Calculated properties

Calculations on the reaction HfCp(NMe2)3 → Hf(NMe2)3* + C5H5* (HfCp(NMe2)3 = (cyclopentadienyl)tris(dimethylamido)hafnium) on Ru(0001) slab carrying a complete H adlayer in the fcc hollows (supercell area of 1.01 nm²) with r2SCAN+rVV10 (remark: crowded by its periodic images) yield a Bader charge on the reacting Ru atom in the transition state of 0.26 e and a Bader charge on the reacting Hf atom in the transition state of 2.35 e.